[DFT-HSE06] Cl4 Gd4 Os1 (C2/c): calculated least direct gap = 1.11 eV, calculated band gap with spin-orbit coupling = 1.02 eV